trigonal InBaLiCl6(11-20) surface (P312), 9.9 Å slab; DFT (PBEsol); calculated energy gap: 3.1 eV